| formula | case | theory | remark | E_form from 0.875 perovskite-type SrTiO3 and 0.125 perovskite-type PbTiO3 [meV per formula unit] |
|---|---|---|---|---|
| Pb-substituted perovskite SrTiO3 (1 Pb on Sr sites per 8 formula units) | at zero stress | HSE06 on r²SCAN+rVV10 geometries | not checked against measurements | 17.8 |